Relaxed structures from a DFT study of I on As's site in In3AlAs4 (P-43m)

They can include metastable forms and reference structures, such as a clean host or a free molecule. Learned potentials proposed many of the starting structures, and made any amorphous part.

A periodic cell (Al6As23IIn18, charge -2), relaxed in DD-RSH-CAM:
48
Lattice="-5.9727 -5.9727 5.9727 -5.9727 5.9727 5.9727 -5.9727 0 -11.9455" pbc="T T T"
As -7.511 1.463 -7.418
As -10.317 -1.597 -7.172
Al -5.985 0.054 -6.114
Al -11.9 -0.132 -5.911
In -8.967 3.054 -5.906
In -8.549 -3.234 -5.514
I -11.318 -4.572 -5.427
As -10.523 1.437 -4.545
As -13.14 -1.631 -4.355
As -7.202 -1.259 -4.449
In -3.311 0.001 -3.283
In -14.822 -0.094 -3.001
In -8.919 0.081 -2.981
In -11.865 3.061 -2.974
In -5.935 -2.957 -2.868
In -11.436 -3.296 -2.598
As -10.405 4.812 -1.65
As -13.303 1.439 -1.475
As -4.479 -1.406 -1.379
As -7.377 1.515 -1.417
As -10.399 -1.253 -1.274
In -9.064 3.092 -0.137
Al -5.963 0.022 -0.016
In -8.819 -2.872 0.081
Al -11.976 0.042 0.069
As -10.68 -4.337 1.25
As -4.504 1.402 1.377
As -10.522 1.519 1.439
As -7.481 4.501 1.426
As -13.582 -1.171 1.529
As -7.272 -1.373 1.553
In -15.044 0.976 2.802
In -12.059 -2.817 2.945
In -6.018 2.855 2.912
In -3.072 -0.063 3.034
In -8.982 0.03 2.987
In -5.889 -3.008 3.15
As -7.73 -4.601 4.216
As -4.592 4.423 4.415
As -10.49 -1.443 4.583
As -7.378 1.347 4.596
As -13.274 1.453 4.703
Al -6.572 5.51 5.396
In -8.833 -2.98 6.013
In -9.024 2.836 6.017
Al -11.928 -0.061 6.054
As -7.523 4.436 7.394
As -10.533 1.336 7.513

A periodic cell (Al6As23IIn18, charge -4), relaxed in DD-RSH-CAM:
48
Lattice="-5.9727 -5.9727 5.9727 -5.9727 5.9727 5.9727 -5.9727 0 -11.9455" pbc="T T T"
In -8.852 0.035 -8.896
As -7.105 1.619 -7.709
As -10.45 -1.37 -7.34
Al -5.855 0.176 -6.104
In -8.851 2.826 -6.139
In -9.243 -2.911 -5.375
As -7.359 -1.092 -4.681
As -10.506 1.485 -4.575
As -13.322 -1.283 -4.457
In -11.381 -2.847 -3.326
In -6.08 -2.698 -3.077
In -2.884 0.033 -2.935
In -8.915 0.126 -2.946
In -12.093 2.83 -2.94
As -7.56 -4.264 -1.605
As -4.548 -1.348 -1.44
As -10.587 -1.156 -1.362
As -7.369 1.573 -1.38
As -10.612 4.427 -1.397
As -13.666 1.624 -1.189
In -8.941 -2.699 -0.05
Al -12.093 0.128 0.046
Al -5.952 0.082 -0.021
In -9.129 2.907 0.144
As -10.286 -4.509 1.343
As -13.311 -1.567 1.324
As -4.445 1.409 1.384
As -7.464 4.506 1.423
As -7.339 -1.297 1.478
I -16.438 0.132 1.546
As -10.662 1.416 1.616
In -5.977 2.913 2.849
In -11.788 -3.044 2.887
In -5.876 -2.907 2.997
In -8.973 0.009 3.064
In -14.106 -0.892 3.793
As -4.509 4.39 4.375
As -7.435 1.516 4.543
As -7.291 -4.514 4.604
As -10.483 -1.481 4.576
Al -12.24 -0.055 5.693
Al -6.19 5.535 5.746
Al -5.991 0.07 5.946
In -9.198 2.87 5.974
In -8.83 -2.897 6.058
As -10.759 1.299 7.337
As -7.601 4.348 7.384
In -8.992 0.145 8.98

A periodic cell (Al6As23IIn18, charge -3, net moment 1 μB), relaxed in DD-RSH-CAM:
48
Lattice="-5.9727 -5.9727 5.9727 -5.9727 5.9727 5.9727 -5.9727 0 -11.9455" pbc="T T T"
In -8.828 0.054 -8.928
As -7.118 1.619 -7.68
As -10.485 -1.319 -7.403
Al -5.887 0.14 -6.098
In -8.863 2.859 -6.108
In -9.322 -2.803 -5.466
As -7.366 -1.16 -4.652
As -10.511 1.468 -4.558
As -13.359 -1.281 -4.481
In -11.419 -2.775 -3.35
In -6.052 -2.746 -3.055
In -2.878 0.036 -2.95
In -8.902 0.11 -2.939
In -12.067 2.871 -2.922
As -7.516 -4.289 -1.56
As -4.532 -1.349 -1.452
As -10.574 -1.18 -1.37
As -7.371 1.56 -1.376
As -10.592 4.448 -1.399
As -13.66 1.621 -1.199
In -8.961 -2.753 -0.047
Al -12.096 0.112 0.034
Al -5.967 0.052 -0.029
In -9.118 2.913 0.14
As -10.325 -4.538 1.349
As -13.308 -1.561 1.337
As -4.459 1.391 1.379
As -7.449 4.499 1.431
As -7.365 -1.332 1.469
I -16.391 0.227 1.548
As -10.651 1.4 1.589
In -11.795 -3.051 2.9
In -5.971 2.903 2.859
In -5.891 -2.925 2.979
In -8.972 0.001 3.054
In -14.076 -0.892 3.811
As -4.52 4.391 4.396
As -7.442 1.511 4.535
As -7.297 -4.507 4.604
As -10.481 -1.481 4.567
Al -12.203 -0.068 5.732
Al -6.161 5.58 5.773
Al -6.008 0.082 5.944
In -8.862 -2.917 6.047
In -9.173 2.885 5.97
As -10.718 1.306 7.346
As -7.569 4.36 7.385
In -9.006 0.129 9.007

A periodic cell (Al6As23IIn18, charge -1, net moment 1 μB), relaxed in DD-RSH-CAM:
48
Lattice="-5.9727 -5.9727 5.9727 -5.9727 5.9727 5.9727 -5.9727 0 -11.9455" pbc="T T T"
As -7.473 1.467 -7.416
As -10.366 -1.557 -7.217
Al -5.989 0.044 -6.08
Al -11.903 -0.093 -5.912
In -8.957 3.076 -5.911
In -8.669 -3.109 -5.655
I -11.229 -4.734 -5.302
As -10.511 1.451 -4.543
As -13.168 -1.599 -4.389
As -7.238 -1.306 -4.441
In -3.278 0.017 -3.251
In -14.821 -0.076 -2.978
In -8.93 0.072 -2.982
In -11.876 3.078 -2.99
In -5.923 -2.98 -2.881
In -11.545 -3.14 -2.68
As -10.425 4.8 -1.617
As -4.484 -1.411 -1.396
As -13.3 1.45 -1.444
As -7.381 1.504 -1.432
As -10.384 -1.269 -1.26
In -9.028 3.095 -0.128
Al -5.967 0.009 -0.029
In -8.824 -2.915 0.085
Al -11.963 0.046 0.084
As -10.683 -4.351 1.284
As -4.511 1.388 1.375
As -10.497 1.518 1.43
As -7.472 4.511 1.44
As -7.287 -1.383 1.534
As -13.572 -1.156 1.538
In -15.051 0.875 2.905
In -6.018 2.849 2.902
In -12.053 -2.806 2.964
In -8.967 0.029 2.983
In -3.043 -0.044 3.015
In -5.895 -3.008 3.109
As -7.69 -4.585 4.245
As -4.585 4.415 4.398
As -10.472 -1.437 4.582
As -7.377 1.355 4.591
As -13.236 1.444 4.72
Al -6.572 5.491 5.371
In -8.855 -2.995 6.012
In -9.042 2.831 5.998
Al -11.904 -0.076 6.07
As -7.538 4.428 7.372
As -10.516 1.33 7.516

A periodic cell (Al6As23IIn18, charge +2), relaxed in HSE06:
48
Lattice="-5.9727 -5.9727 5.9727 -5.9727 5.9727 5.9727 -5.9727 0 -11.9455" pbc="T T T"
As -7.433 1.386 -7.385
In -8.696 -2.744 -6.211
Al -11.941 0.007 -5.964
Al -5.927 0.031 -5.951
In -8.984 2.955 -5.949
I -10.511 -4.542 -4.541
As -7.334 -1.395 -4.497
As -10.503 1.397 -4.533
As -4.515 1.434 -4.53
In -8.939 0.014 -2.977
In -2.991 -0.031 -3
In -11.912 2.96 -3.013
In -5.94 2.963 -2.971
In -12.181 -2.741 -2.729
As -13.34 1.388 -1.457
As -10.46 -1.391 -1.372
As -4.53 -1.432 -1.422
As -7.394 1.431 -1.431
As -10.534 4.503 -1.401
In -8.941 -2.998 0.041
Al -11.905 0.031 0.05
Al -5.978 -0.017 -0.009
In -8.937 2.96 0.025
As -13.339 -1.474 1.401
As -7.391 -1.434 1.438
As -4.564 1.425 1.415
As -7.397 4.537 1.431
As -10.477 1.425 1.466
In -3.022 0.016 2.945
In -5.967 -3.007 2.957
In -8.934 -0.023 3.006
In -11.887 2.975 2.995
In -5.991 2.96 2.968
In -14.67 -0.246 3.236
As -7.43 -4.53 4.509
As -10.506 -1.435 4.543
As -4.569 -1.422 4.516
As -7.391 1.418 4.548
As -4.521 4.498 4.512
As -13.315 1.466 4.591
Al -6.177 5.762 5.772
In -8.994 -3.014 5.969
Al -11.916 -0.023 5.997
In -8.966 2.958 5.952
As -7.436 -1.425 7.374
As -10.508 1.43 7.4
As -7.434 4.498 7.43
In -8.987 0.013 8.94

A periodic cell (Al6As23IIn18, charge +1, atomic moments summing to 0.3 μB), relaxed in HSE06:
48
Lattice="-5.9727 -5.9727 5.9727 -5.9727 5.9727 5.9727 -5.9727 0 -11.9455" pbc="T T T"
As -7.431 1.352 -7.394
In -8.526 -2.572 -6.385
In -8.971 2.941 -5.967
Al -5.952 -0.003 -5.943
I -10.488 -4.495 -4.563
As -10.507 1.4 -4.534
As -4.525 1.431 -4.535
As -13.392 4.5 -4.52
As -7.324 -1.395 -4.446
In -8.945 0.016 -2.973
In -2.997 -0.023 -2.999
In -11.941 2.945 -2.996
In -5.947 2.968 -2.975
In -12.263 -2.657 -2.651
As -13.347 1.335 -1.46
As -10.427 -1.401 -1.36
As -4.53 -1.428 -1.412
As -7.393 1.436 -1.423
As -10.552 4.494 -1.403
In -8.925 -3.016 0.046
Al -11.904 -0.001 0.037
Al -5.973 -0.002 -0.001
In -8.942 2.965 0.021
As -13.352 -1.478 1.401
As -7.389 -1.432 1.438
As -4.552 1.424 1.426
As -7.401 4.54 1.431
As -10.487 1.423 1.46
In -5.978 -3.017 2.96
In -8.938 -0.017 3.002
In -3.029 -0.032 2.963
In -11.887 2.96 3.019
In -5.993 2.966 2.966
In -14.709 -0.247 3.214
As -7.422 -4.55 4.516
As -10.505 -1.436 4.541
As -4.618 -1.424 4.524
As -7.404 1.434 4.542
As -4.533 4.489 4.526
As -13.321 1.439 4.588
Al -6.129 5.794 5.822
In -8.991 -3.029 5.952
Al -11.913 -0.018 6.002
Al -5.98 0.021 5.977
In -8.967 2.967 5.963
As -7.436 -1.434 7.338
As -10.5 1.423 7.412
In -8.982 -0.039 8.939

A periodic cell (Al6As23IIn18), relaxed in HSE06:
48
Lattice="-5.9727 -5.9727 5.9727 -5.9727 5.9727 5.9727 -5.9727 0 -11.9455" pbc="T T T"
As -7.445 1.4 -7.401
In -8.725 -2.786 -6.178
Al -11.932 0.03 -5.953
Al -5.965 0.008 -5.961
In -8.987 2.983 -5.982
I -10.429 -4.632 -4.474
As -7.361 -1.391 -4.5
As -10.499 1.425 -4.525
As -4.526 1.423 -4.542
In -8.933 0.006 -2.965
In -2.967 -0.008 -3.006
In -11.955 2.986 -3.014
In -12.129 -2.787 -2.775
As -13.359 1.385 -1.476
As -10.642 4.568 -1.459
As -7.38 -4.398 -1.422
As -10.461 -1.394 -1.39
As -4.506 -1.408 -1.438
As -7.402 1.443 -1.431
Al -11.919 0.002 0.009
Al -6.001 -0.024 -0.035
In -9.027 3.012 -0.031
In -8.941 -2.969 0.052
As -13.386 -1.413 1.293
As -1.465 -1.449 1.416
As -10.498 1.412 1.449
As -4.574 1.424 1.405
As -7.424 4.532 1.415
As -7.397 -1.406 1.467
In -11.97 -2.964 2.923
In -3.011 0.019 2.94
In -5.95 -2.996 2.95
In -8.96 -0.011 3.023
In -11.885 3.008 2.984
In -6.012 2.972 2.954
In -14.102 -0.843 3.801
As -7.414 -4.502 4.519
As -10.531 -1.437 4.531
As -4.562 -1.413 4.524
As -4.56 4.518 4.508
As -7.395 1.429 4.553
Al -6.116 5.857 5.826
Al -12.009 0.013 5.916
In -8.998 -2.991 5.96
In -8.983 2.962 5.956
As -7.422 -1.422 7.376
As -10.529 1.411 7.378
In -9.001 0.014 8.937

A periodic cell (Al6As23IIn18, charge -2), relaxed in HSE06:
48
Lattice="-5.9727 -5.9727 5.9727 -5.9727 5.9727 5.9727 -5.9727 0 -11.9455" pbc="T T T"
As -7.51 1.459 -7.412
As -10.324 -1.595 -7.183
Al -5.984 0.052 -6.103
Al -11.901 -0.127 -5.913
In -8.969 3.053 -5.91
In -8.546 -3.236 -5.517
I -11.319 -4.565 -5.427
As -10.519 1.44 -4.541
As -13.152 -1.628 -4.362
As -7.209 -1.265 -4.443
In -3.298 0.001 -3.272
In -14.825 -0.091 -3
In -8.918 0.083 -2.978
In -11.869 3.059 -2.977
In -5.931 -2.956 -2.872
In -11.439 -3.299 -2.594
As -10.412 4.801 -1.643
As -13.3 1.437 -1.477
As -4.482 -1.408 -1.384
As -7.379 1.517 -1.419
As -10.393 -1.258 -1.277
In -9.06 3.091 -0.133
Al -5.963 0.023 -0.015
In -8.823 -2.873 0.084
Al -11.968 0.041 0.068
As -10.669 -4.344 1.263
As -4.504 1.403 1.383
As -10.516 1.519 1.443
As -7.481 4.501 1.425
As -13.576 -1.18 1.524
As -7.281 -1.373 1.551
In -15.042 0.98 2.804
In -12.056 -2.821 2.947
In -6.019 2.857 2.91
In -3.068 -0.061 3.033
In -8.982 0.03 2.989
In -5.892 -3.008 3.141
As -7.725 -4.598 4.219
As -4.593 4.419 4.409
As -10.492 -1.441 4.58
As -7.382 1.353 4.591
As -13.275 1.467 4.701
Al -6.566 5.513 5.401
In -8.841 -2.982 6.009
In -9.026 2.837 6.014
Al -11.93 -0.053 6.051
As -7.529 4.431 7.391
As -10.528 1.34 7.511

A periodic cell (Al6As23IIn18, charge -4), relaxed in HSE06:
48
Lattice="-5.9727 -5.9727 5.9727 -5.9727 5.9727 5.9727 -5.9727 0 -11.9455" pbc="T T T"
In -8.856 0.034 -8.901
As -7.117 1.613 -7.701
As -10.457 -1.366 -7.352
Al -5.858 0.169 -6.097
In -8.853 2.833 -6.134
In -9.245 -2.906 -5.384
As -7.356 -1.098 -4.663
As -10.506 1.487 -4.574
As -13.331 -1.285 -4.467
In -11.388 -2.843 -3.325
In -6.074 -2.702 -3.068
In -2.892 0.032 -2.943
In -8.915 0.131 -2.946
In -12.088 2.837 -2.94
As -7.547 -4.259 -1.59
As -4.545 -1.347 -1.44
As -10.572 -1.159 -1.361
As -7.369 1.569 -1.381
As -10.603 4.426 -1.394
As -13.66 1.618 -1.201
In -8.937 -2.702 -0.046
Al -12.086 0.123 0.044
Al -5.952 0.081 -0.018
In -9.122 2.909 0.142
As -10.293 -4.502 1.346
As -13.308 -1.567 1.329
As -4.447 1.413 1.387
As -7.466 4.502 1.43
As -7.344 -1.298 1.481
I -16.441 0.129 1.542
As -10.656 1.423 1.611
In -11.791 -3.042 2.891
In -5.978 2.913 2.851
In -5.881 -2.909 2.995
In -8.975 0.012 3.059
In -14.097 -0.888 3.8
As -4.514 4.387 4.373
As -7.441 1.516 4.536
As -7.303 -4.516 4.594
As -10.477 -1.482 4.569
Al -12.233 -0.061 5.7
Al -6.194 5.536 5.743
Al -5.993 0.073 5.943
In -9.193 2.874 5.971
In -8.835 -2.901 6.054
As -10.749 1.308 7.338
As -7.602 4.347 7.383
In -8.994 0.136 8.979

A periodic cell (Al6As23IIn18, charge -3, atomic moments summing to 0.6 μB), relaxed in HSE06:
48
Lattice="-5.9727 -5.9727 5.9727 -5.9727 5.9727 5.9727 -5.9727 0 -11.9455" pbc="T T T"
In -8.834 0.052 -8.933
As -7.129 1.612 -7.674
As -10.492 -1.319 -7.411
Al -5.888 0.134 -6.092
In -8.864 2.867 -6.104
In -9.322 -2.794 -5.473
As -7.364 -1.165 -4.636
As -10.51 1.473 -4.557
As -13.367 -1.282 -4.491
In -11.426 -2.768 -3.351
In -6.046 -2.75 -3.048
In -2.886 0.035 -2.956
In -8.903 0.115 -2.939
In -12.063 2.878 -2.922
As -7.505 -4.285 -1.548
As -4.529 -1.35 -1.452
As -10.561 -1.184 -1.37
As -7.371 1.556 -1.378
As -10.585 4.444 -1.395
As -13.654 1.614 -1.209
In -8.956 -2.756 -0.043
Al -12.089 0.107 0.033
Al -5.965 0.051 -0.026
In -9.11 2.913 0.138
As -13.306 -1.563 1.343
As -10.33 -4.531 1.352
As -4.46 1.398 1.383
As -7.451 4.496 1.438
As -7.369 -1.333 1.472
I -16.399 0.225 1.546
As -10.645 1.407 1.585
In -11.797 -3.05 2.904
In -5.973 2.904 2.862
In -5.896 -2.927 2.977
In -8.974 0.004 3.049
In -14.069 -0.889 3.819
As -4.522 4.389 4.393
As -7.447 1.511 4.529
As -7.308 -4.51 4.594
As -10.475 -1.481 4.561
Al -12.197 -0.073 5.737
Al -6.166 5.579 5.769
Al -6.009 0.085 5.941
In -8.866 -2.919 6.041
In -9.169 2.888 5.968
As -10.709 1.314 7.348
As -7.572 4.358 7.385
In -9.007 0.122 9.004

A periodic cell (Al6As23IIn18, charge -1, atomic moments summing to 0.5 μB), relaxed in HSE06:
48
Lattice="-5.9727 -5.9727 5.9727 -5.9727 5.9727 5.9727 -5.9727 0 -11.9455" pbc="T T T"
As -7.475 1.463 -7.411
As -10.371 -1.555 -7.228
Al -5.988 0.043 -6.071
Al -11.904 -0.089 -5.914
In -8.959 3.075 -5.914
In -8.663 -3.105 -5.667
I -11.228 -4.72 -5.302
As -10.507 1.454 -4.54
As -13.178 -1.595 -4.395
As -7.245 -1.311 -4.436
In -3.266 0.015 -3.242
In -14.825 -0.075 -2.979
In -8.928 0.075 -2.979
In -11.88 3.076 -2.994
In -5.92 -2.978 -2.883
In -11.555 -3.138 -2.675
As -10.431 4.787 -1.61
As -4.486 -1.414 -1.4
As -13.298 1.446 -1.448
As -7.384 1.507 -1.433
As -10.378 -1.275 -1.265
In -9.025 3.093 -0.122
Al -5.967 0.01 -0.027
In -8.827 -2.916 0.088
Al -11.957 0.044 0.082
As -10.672 -4.359 1.297
As -4.511 1.389 1.38
As -10.493 1.517 1.435
As -7.47 4.511 1.438
As -7.294 -1.385 1.533
As -13.564 -1.167 1.534
In -15.049 0.87 2.909
In -6.019 2.851 2.901
In -12.049 -2.811 2.965
In -8.966 0.028 2.986
In -3.042 -0.043 3.014
In -5.899 -3.008 3.102
As -7.687 -4.582 4.248
As -4.586 4.411 4.393
As -10.474 -1.436 4.579
As -7.381 1.36 4.586
As -13.237 1.457 4.718
Al -6.564 5.498 5.379
In -8.862 -2.996 6.008
In -9.042 2.833 5.995
Al -11.905 -0.068 6.067
As -7.544 4.424 7.371
As -10.512 1.335 7.515

A periodic cell (Al6As23IIn18, charge +2), relaxed in DD-RSH-CAM:
48
Lattice="-5.9727 -5.9727 5.9727 -5.9727 5.9727 5.9727 -5.9727 0 -11.9455" pbc="T T T"
As -7.416 1.382 -7.375
In -8.711 -2.751 -6.218
Al -11.933 0.017 -5.975
Al -5.925 0.029 -5.937
In -8.97 2.969 -5.949
I -10.501 -4.562 -4.536
As -7.348 -1.395 -4.508
As -10.508 1.407 -4.542
As -4.522 1.434 -4.525
In -8.954 0.01 -2.986
In -2.986 -0.022 -2.996
In -11.932 2.965 -3.015
In -5.965 2.971 -2.977
In -12.179 -2.748 -2.741
As -10.473 -1.391 -1.376
As -4.536 -1.436 -1.428
As -13.336 1.378 -1.448
As -7.398 1.418 -1.427
As -10.56 4.503 -1.397
In -8.957 -2.998 0.026
Al -5.972 -0.022 -0.009
In -8.955 2.965 0.013
Al -11.905 0.025 0.054
As -13.355 -1.445 1.416
As -7.397 -1.436 1.425
As -4.547 1.416 1.41
As -7.397 4.529 1.426
As -10.493 1.427 1.46
In -5.976 -3.003 2.958
In -8.948 -0.017 2.994
In -2.998 0.01 2.957
In -11.918 2.977 2.989
In -5.977 2.961 2.965
In -14.675 -0.237 3.294
As -7.418 -4.539 4.52
As -10.508 -1.441 4.54
As -4.574 -1.422 4.512
As -7.39 1.415 4.543
As -4.51 4.496 4.508
As -13.295 1.463 4.62
Al -6.162 5.753 5.763
In -8.972 -3.001 5.97
Al -11.9 -0.038 6.01
In -8.958 2.971 5.954
As -7.414 -1.417 7.364
As -10.502 1.43 7.401
As -7.422 4.509 7.419
In -8.97 0.008 8.938

A periodic cell (Al6As23IIn18, charge +1, atomic moments summing to 0.3 μB), relaxed in DD-RSH-CAM:
48
Lattice="-5.9727 -5.9727 5.9727 -5.9727 5.9727 5.9727 -5.9727 0 -11.9455" pbc="T T T"
As -7.414 1.353 -7.369
In -8.569 -2.619 -6.361
Al -11.937 0.02 -5.978
In -8.959 2.97 -5.965
Al -5.947 -0.01 -5.928
I -10.513 -4.51 -4.544
As -7.342 -1.4 -4.465
As -10.507 1.41 -4.546
As -4.529 1.43 -4.535
In -8.954 0.013 -2.986
In -2.989 -0.012 -2.997
In -11.942 2.964 -3.002
In -5.959 2.97 -2.97
In -12.298 -2.632 -2.633
As -13.327 1.335 -1.453
As -10.44 -1.393 -1.369
As -4.535 -1.438 -1.427
As -7.391 1.416 -1.42
As -10.569 4.482 -1.384
In -8.946 -3.006 0.024
Al -11.905 -0.013 0.043
Al -5.963 -0.018 -0.004
In -8.946 2.962 0.015
As -13.358 -1.46 1.422
As -7.394 -1.436 1.426
As -4.535 1.412 1.416
As -7.396 4.534 1.429
As -10.502 1.421 1.453
In -5.976 -3.006 2.96
In -8.943 -0.005 2.99
In -2.991 -0.015 2.971
In -11.924 2.963 3.006
In -5.978 2.961 2.961
In -14.741 -0.249 3.247
As -7.406 -4.554 4.525
As -10.498 -1.438 4.538
As -4.605 -1.418 4.516
As -7.392 1.425 4.542
As -4.522 4.491 4.513
As -13.32 1.426 4.601
Al -6.12 5.777 5.807
In -8.969 -3.01 5.96
Al -11.905 -0.034 6.003
In -8.963 2.969 5.957
As -7.421 -1.416 7.334
As -10.502 1.419 7.408
As -7.414 4.502 7.41
In -8.964 -0.018 8.943

A periodic cell (Al6As23IIn18), relaxed in DD-RSH-CAM with forces of up to 0.10 eV/Å left:
48
Lattice="-5.9727 -5.9727 5.9727 -5.9727 5.9727 5.9727 -5.9727 0 -11.9455" pbc="T T T"
As -7.44 1.399 -7.397
In -8.723 -2.755 -6.202
Al -5.966 -0.003 -5.973
Al -11.945 0.052 -5.97
In -8.974 2.984 -5.97
As -4.544 1.411 -4.551
I -10.436 -4.617 -4.487
As -7.364 -1.384 -4.507
As -10.517 1.431 -4.533
In -8.956 0.001 -2.981
In -2.987 -0.006 -3.002
In -11.952 2.994 -2.998
In -12.146 -2.778 -2.785
As -13.358 1.389 -1.468
As -7.376 -4.416 -1.404
As -10.482 -1.388 -1.396
As -4.531 -1.421 -1.447
As -7.4 1.408 -1.435
As -10.615 4.559 -1.441
In -8.969 -2.985 0.027
Al -11.928 0.002 0.009
Al -6.004 -0.04 -0.031
In -8.969 2.998 -0.017
As -13.359 -1.428 1.304
As -7.417 -1.421 1.449
As -1.456 -1.44 1.417
As -10.508 1.418 1.43
As -4.572 1.415 1.397
As -7.405 4.547 1.432
In -11.947 -2.982 2.962
In -5.968 -2.991 2.959
In -8.97 -0.005 2.998
In -3.005 0.015 2.951
In -11.921 2.986 2.975
In -5.989 2.975 2.962
In -14.082 -0.832 3.793
As -7.418 -4.513 4.521
As -10.52 -1.426 4.546
As -4.583 -1.399 4.523
As -7.41 1.437 4.542
As -4.552 4.522 4.52
Al -6.118 5.856 5.821
Al -11.99 0.019 5.937
In -8.978 -2.99 5.968
In -8.979 2.979 5.959
As -7.412 -1.405 7.361
As -10.519 1.42 7.396
In -8.981 0.005 8.945

A periodic cell (Al6As23IIn18, charge -2), relaxed in DD-RSH-CAM with forces of up to 0.10 eV/Å left:
48
Lattice="-5.9727 -5.9727 5.9727 -5.9727 5.9727 5.9727 -5.9727 0 -11.9455" pbc="T T T"
In -8.98 -0.009 -8.936
As -7.453 1.477 -7.419
As -10.298 -1.534 -7.2
Al -5.942 0.064 -6.106
Al -11.905 -0.13 -5.91
In -8.977 3.012 -5.937
In -8.536 -3.13 -5.518
I -11.267 -4.591 -5.431
As -10.524 1.417 -4.538
As -13.175 -1.656 -4.414
As -7.135 -1.241 -4.413
In -3.23 0.021 -3.318
In -14.818 -0.115 -3.048
In -8.94 0.023 -2.98
In -11.921 3.003 -2.975
In -5.88 -2.969 -2.815
In -11.413 -3.246 -2.628
As -10.432 4.784 -1.67
As -13.35 1.425 -1.452
As -4.446 -1.36 -1.382
As -7.411 1.492 -1.417
As -10.393 -1.258 -1.234
In -9.107 3.07 -0.143
Al -5.953 0.042 -0.02
In -8.769 -2.861 0.101
Al -11.99 0.048 0.076
As -10.647 -4.327 1.255
As -4.537 1.417 1.413
As -7.471 4.454 1.411
As -13.611 -1.18 1.495
As -10.528 1.504 1.455
As -7.234 -1.359 1.564
In -15.033 0.992 2.786
In -12.141 -2.854 2.91
In -8.968 0.012 2.989
In -6.049 2.829 2.995
In -5.869 -2.994 3.18
As -7.712 -4.589 4.235
As -4.59 4.425 4.409
As -10.546 -1.442 4.535
As -7.427 1.332 4.645
As -13.27 1.45 4.708
Al -6.556 5.523 5.396
In -8.94 -2.982 5.974
Al -11.938 -0.072 6.055
In -9.065 2.862 6.055
As -7.51 4.435 7.384
As -10.553 1.331 7.522

A periodic cell (Al6As23IIn18, charge -4), relaxed in DD-RSH-CAM with forces of up to 0.11 eV/Å left:
48
Lattice="-5.9727 -5.9727 5.9727 -5.9727 5.9727 5.9727 -5.9727 0 -11.9455" pbc="T T T"
In -8.871 0.015 -8.858
As -7.104 1.618 -7.71
As -10.505 -1.389 -7.353
Al -5.862 0.166 -6.114
In -8.835 2.846 -6.133
In -9.243 -2.88 -5.392
As -7.365 -1.072 -4.676
As -10.535 1.526 -4.597
As -13.327 -1.251 -4.44
In -11.362 -2.776 -3.299
In -6.083 -2.721 -3.122
In -8.943 0.193 -2.984
In -2.919 0.008 -2.917
In -12.086 2.859 -2.906
As -7.527 -4.279 -1.591
As -4.576 -1.374 -1.443
As -7.358 1.546 -1.383
As -10.579 4.428 -1.383
As -10.547 -1.126 -1.343
As -13.659 1.617 -1.181
In -8.941 -2.726 -0.044
Al -12.091 0.119 0.038
Al -5.927 0.086 -0.011
In -9.091 2.885 0.137
As -10.294 -4.532 1.334
As -13.299 -1.566 1.331
As -4.432 1.428 1.395
As -7.469 4.514 1.429
As -7.341 -1.293 1.452
I -16.448 0.164 1.564
As -10.653 1.407 1.589
In -11.803 -3.086 2.878
In -5.981 2.939 2.857
In -5.914 -2.925 2.958
In -8.974 -0.003 3.036
In -14.063 -0.904 3.807
As -4.53 4.394 4.407
As -7.438 1.503 4.517
As -7.305 -4.535 4.597
As -10.469 -1.507 4.554
Al -12.207 -0.081 5.702
Al -6.203 5.539 5.776
Al -6.007 0.076 5.943
In -9.193 2.853 5.942
In -8.787 -2.88 6.06
As -10.742 1.294 7.335
As -7.623 4.34 7.389
In -9.023 0.143 9.015

A periodic cell (Al6As23IIn18, charge -3, atomic moments summing to 0.6 μB), relaxed in DD-RSH-CAM:
48
Lattice="-5.9727 -5.9727 5.9727 -5.9727 5.9727 5.9727 -5.9727 0 -11.9455" pbc="T T T"
In -8.8 0.084 -8.909
As -7.099 1.643 -7.667
Al -5.885 0.123 -6.117
In -8.841 2.87 -6.092
In -9.336 -2.831 -5.559
As -7.368 -1.193 -4.695
As -10.52 1.478 -4.574
As -13.363 -1.275 -4.468
In -11.377 -2.737 -3.348
In -6.047 -2.74 -3.071
In -2.952 0.011 -2.989
In -8.922 0.063 -3.003
In -12.05 2.881 -2.905
As -7.473 -4.278 -1.531
As -4.557 -1.344 -1.442
As -10.553 -1.169 -1.353
As -7.382 1.505 -1.415
As -10.544 4.453 -1.403
As -13.64 1.601 -1.218
In -8.949 -2.746 -0.036
Al -12.078 0.12 0.034
Al -5.96 0.075 -0.011
In -9.077 2.883 0.113
As -10.348 -4.531 1.321
As -13.29 -1.542 1.34
As -4.487 1.416 1.434
As -7.448 4.497 1.431
As -7.36 -1.322 1.465
I -16.416 0.244 1.58
As -10.637 1.416 1.578
In -11.812 -3.08 2.897
In -5.98 2.959 2.924
In -5.949 -2.959 2.986
In -8.978 -0.003 3.035
In -14.007 -0.866 3.818
As -4.546 -1.308 4.506
As -7.456 1.503 4.533
As -4.523 4.417 4.451
As -7.357 -4.542 4.594
As -10.457 -1.507 4.565
Al -12.161 -0.08 5.752
Al -6.188 5.594 5.802
Al -6.021 0.08 5.943
In -9.177 2.882 5.949
In -8.857 -2.948 6.096
As -10.713 1.321 7.353
As -7.584 4.356 7.396
In -9.039 0.124 9.021
